Computed values

| Crystal | Case | Method | Remark | Ga 2p BE shift vs. mean Ga BE of the defect-free film [eV] |
|---|---|---|---|---|
| amorphous Ga-Zn oxide (Ga:Zn = 2:1) | Ga atom (with a share of the trapped electrons; neighbours O at 1.87, 1.91 and 1.91 Å; nearest metal Ga at 2.52 Å; 2.47 Å from the defect) at interstitial H (charge -1; as a hydroxyl; nearest metals Zn at 2.3 Å, Ga at 2.5 Å, Ga at 3.1 Å, Zn at 3.4 Å and Ga at 3.4 Å) | HSE06 ΔSCF on r²SCAN geometries | not checked against measurements; a learned potential made the glass; metals trap two of the electrons; without the cell's charged background, about 0.2 eV higher per unit of positive charge | -0.69 |